In(OH)3 (space group R-3); r2SCAN+D3; ΔH_f: -1.40 eV atom⁻¹; vs expt.: In(OH)3 (Im-3): formation enthalpy = -895 kJ/mol (298 K)